Simulation summary

According to r2SCAN+D3(BJ), a sheet of TiZnAs2S8 (space group C2) (2 monolayers) has an ionization energy of 6.17 eV.

At the PBE+D3(BJ) level, a sheet of ordered GaTe0.5Se0.5 (space group P63mc) (1 layer thick) (remark: doubtful) shows an ionization energy of 5.08 eV.